Simulation summary

Crystal & Symmetry & Theory & Result \\
\hline
ScIrGe & P4/nmm, No. 129 & r²SCAN & germanium 4p occupation number per atom 3.1; normalized first moment of the occupied Ge 4p projected density of states about E$_{F}$ -3.61 eV \\
4H-tin diselenide & - & r2SCAN+rVV10 & hole effective mass in the ab plane 1.6 m₀; hole mass parallel to the c-axis 1.1 m₀ \\
Pd$_{4}$Ag$_{3}$Sn & I4/mmm, No. 139 & r²SCAN & optical dielectric constant (real part, 633 nm) -6.9; dielectric loss factor ε″ at 633 nm wavelength 15 \\
Y$_{2}$In$_{3}$Si$_{2}$ & C2/m, No. 12 & r²SCAN & elastic stiffness C46 -0.9 GPa \\
Sc4TiAs5 & I4/m & r²SCAN & scandium 3d occupation number per atom 1.8; titanium 3d occupation number per atom 2.8; normalized first moment of the occupied Ti 3d projected density of states about E$_{F}$ -2.67 eV; arsenic 4s occupation number per atom 1.6; normalized first moment of the occupied As 4s projected density of states about E$_{F}$ -11.19 eV; arsenic 4p occupation number per atom 4.0 \\
Sc$_{6}$RhZn$_{2}$ & Immm, No. 71 & r²SCAN & λ$_{dip}$ (reflectance) 420 nm; reflectivity at the dip wavelength 40 % \\
Cs$_{3}$Sc$_{2}$ThTe$_{6}$ & C2/m, No. 12 & r2SCAN+rVV10 & plasma energy 1.75 eV; root-mean-square Fermi velocity 3.00 ×10⁵ m/s; ρ$_{0}$ × λ 50.9 ×10⁻¹⁶ Ω m²; ħω_p,min 1.17 eV; highest plasma frequency ω$_{p}$ in any direction 1.99 eV; figure of merit ρλ along the optimal transport axis 40.4 ×10⁻¹⁶ Ω m² \\
Hf$_{3}$FeAl$_{3}$Si$_{2}$ & P$\bar{6}$2m, No. 189 & r²SCAN & B$_{0}$ 139 GPa \\
Rb$_{3}$V$_{2}$Cl$_{2}$F$_{5}$ & I4/mmm, No. 139 & r2SCAN+U & principal EFG component V$_{zz}$ at the V site -1.33 ×10²¹ V/m²; EFG asymmetry parameter η at the V site 0.00; unsigned quadrupole coupling constant (QCC) of V 1.68 MHz; maximum vanadium nuclear quadrupole resonance (NQR) frequency 0.359 MHz; principal EFG component V$_{zz}$ at the Cl site 6.45 ×10²¹ V/m²; EFG asymmetry parameter η at the Cl site 0.00 \\
Mg$_{3}$Ag$_{4}$Ga$_{2}$ & C2/m, No. 12 & r²SCAN & absorption cross section per unit volume of a small sphere in water from 400 to 700 nm 11 μm²/μm³; absorption cross section per unit volume of a small sphere in water from 700 to 1350 nm 3.2 μm²/μm³ \\
Sc$_{3}$Mg$_{2}$Cu$_{2}$ & Cmmm, No. 65 & r²SCAN & density of states at the Fermi energy 0.89 per eV per atom \\
BaFeSn$_{3}$ & I4mm, No. 107 & r²SCAN & closest Fe–Sn contact distance 2.62 Å; closest Ba–Sn contact distance 3.59 Å \\
Ca$_{5}$AuPb$_{4}$ & P4/mmm, No. 123 & r²SCAN & absorption cross section per unit volume of a small sphere in water from 400 to 700 nm 33 μm²/μm³; absorption cross section per unit volume of a small sphere in water from 700 to 1350 nm 3.0 μm²/μm³ \\
GaPTeSe$_{3}$ & P1, No. 1 & r2SCAN+rVV10 & computed electronic band gap 1.08 eV \\
Ti$_{4}$SnBiN$_{2}$ & P$\bar{6}$m2, No. 187 & r²SCAN & absorption cross section per unit volume of a small sphere in water from 400 to 700 nm 17 μm²/μm³; absorption cross section per unit volume of a small sphere in water from 700 to 1350 nm 4.8 μm²/μm³ \\
ZrHSeI & R3m, No. 160 & r2SCAN+rVV10 & Bader partial charge averaged over Zr sites 1.96 e; Bader partial charge averaged over H sites -0.56 e; Bader partial charge averaged over Se sites -0.92 e; Bader partial charge averaged over I sites -0.48 e \\
Ni2Pt & Immm & r²SCAN & shear modulus μ 92.1 GPa; Young's modulus (Y) 243 GPa; Poisson ratio 0.32; theoretical density 14 g cm⁻³; bulk modulus of elasticity 227 GPa; universal elastic anisotropy index 0.63 \\
Ca$_{2}$SnBi$_{6}$ & C2/m, No. 12 & r2SCAN+rVV10 & tin 5s occupation number per atom 1.8; normalized first moment of the occupied Sn 5s projected density of states about E$_{F}$ -6.80 eV; tin 5p occupation number per atom 2.7; normalized first moment of the occupied Sn 5p projected density of states about E$_{F}$ -2.55 eV; bismuth 6s occupation number per atom 1.9; normalized first moment of the occupied Bi 6s projected density of states about E$_{F}$ -10.75 eV \\
MgCoGe & Pnma & r²SCAN & principal EFG component V$_{zz}$ at the Mg site -1.15 ×10²¹ V/m²; EFG asymmetry parameter η at the Mg site 0.23; unsigned quadrupole coupling constant (QCC) of Mg 5.55 MHz; maximum magnesium nuclear quadrupole resonance (NQR) frequency 1.65 MHz; principal EFG component V$_{zz}$ at the Co site 2.43 ×10²¹ V/m²; EFG asymmetry parameter η at the Co site 0.40 \\
ZrSe$_{2}$IBr & P$\bar{1}$, No. 2 & r2SCAN+rVV10 & principal EFG component V$_{zz}$ at the Zr site 1.79 ×10²¹ V/m²; EFG asymmetry parameter η at the Zr site 0.89; unsigned quadrupole coupling constant (QCC) of Zr 7.63 MHz; maximum zirconium nuclear quadrupole resonance (NQR) frequency 2.05 MHz; principal EFG component V$_{zz}$ at the I site -28.4 ×10²¹ V/m²; EFG asymmetry parameter η at the I site 0.63 \\
La8CoAu2 & C2/m & r²SCAN & net spin magnetisation including spin-orbit coupling 1.40 μB per formula unit \\
eta carbide (Fe$_{2}$C) & - & r²SCAN & imaginary dielectric function ε$_{2}$ (interband only) at 0.5 eV 49; imaginary dielectric function ε$_{2}$ (interband only) at 0.75 eV 38; imaginary dielectric function ε$_{2}$ (interband only) at 1 eV 36; imaginary dielectric function ε$_{2}$ (interband only) at 1.25 eV 29; imaginary dielectric function ε$_{2}$ (interband only) at 1.5 eV 25; imaginary dielectric function ε$_{2}$ (interband only) at 2 eV 19 \\
Rb5CeO4 & Cmmm & r2SCAN+rVV10 & closest Ce–O contact distance 2.15 Å; closest Rb–O contact distance 2.65 Å \\
(NH4)4P4S8·2H2O & Pbam & r2SCAN with spin–orbit coupling & spin splitting of the valence band 0.00 meV; spin-splitting parameter α of the valence band 0.00 eV Å; energy separation of the spin-split conduction bands 0.00 meV; conduction-band spin-splitting constant α 0.00 eV Å \\
K$_{2}$PaPo$_{3}$ & C2/m, No. 12 & r2SCAN+rVV10 & maximum sphere-projected spin moment 1.12 Bohr magnetons \\
Mn2Pd8Sn & C2/m & r²SCAN & logarithmic derivative of the magnetic moment with respect to volume 0.33; bulk modulus of elasticity 159 GPa \\
ZnP$_{4}$ (zinc tetraphosphide) & P2$_{1}$/c, No. 14 & r²SCAN & volume 18.4 Å3/atom \\
Ba$_{8}$Ag$_{5}$Au & I$\bar{4}$, No. 82 & r²SCAN & formation energy from the elements -0.28 eV per atom \\
Ni$_{2}$Pd$_{2}$Pt & Immm, No. 71 & r²SCAN & imaginary dielectric function ε$_{2}$ (interband only) at 0.5 eV 122; imaginary dielectric function ε$_{2}$ (interband only) at 0.75 eV 68; imaginary dielectric function ε$_{2}$ (interband only) at 1 eV 51; imaginary dielectric function ε$_{2}$ (interband only) at 1.25 eV 39; imaginary dielectric function ε$_{2}$ (interband only) at 1.5 eV 30; imaginary dielectric function ε$_{2}$ (interband only) at 2 eV 19 \\
Ba$_{2}$Cm(BO$_{3}$)$_{2}$Cl & P2$_{1}$/m, No. 11 & r²SCAN & boron 2p occupation number per atom 1.1; occupied B 2p band center relative to the valence band maximum -4.84 eV; oxygen 2p occupation number per atom 5.0; occupied O 2p band center relative to the valence band maximum -3.23 eV; chlorine 3p occupation number per atom 5.8; occupied Cl 3p band center relative to the valence band maximum -2.91 eV \\
La$_{2}$Pt$_{3}$AuAs$_{4}$ & P$\bar{4}$m2, No. 115 & r²SCAN & ħω_p (intraband, unscreened) 3.55 eV; minimum unscreened plasma energy over polarizations 2.29 eV; lowest-energy plasmon 13.36 eV; solar absorptance at zero transmittance 46 %; visible transmittance T$_{vis}$ at a film thickness of 10 nm 27 %; width of the energy range where the principal components of Re ε differ in sign 0.00 eV \\
CoMoPoO$_{6}$ & P2$_{1}$2$_{1}$2, No. 18 & HSE & maximum absolute site-projected moment within Co spheres 2.62 Bohr magnetons \\